DFT results

InGaZnO$_4$ (amorphous), O atom (bonded to 1 In, 1 Ga and 2 Zn; 2.82 Å from the defect) at an O vacancy holding one H (charge +1; as H on metal; the missing O was bonded to 2 In, 1 Ga and 1 Zn; nearest metals In at 2.0 Å, Zn at 2.1 Å, Ga at 2.2 Å, In at 2.8 Å and Zn at 3.2 Å) | r2SCAN (remark: not checked against measurements; a learned potential made the glass; without the cell's charged background, about 0.2 eV higher per unit of positive charge; with the core hole its sign may differ) | initial-state chemical shift of the O 1s binding energy from its mean in the defect-free film 0.15 eV | initial-state oxygen 1s core-electron binding energy minus that of the same atom without the defect 0.14 eV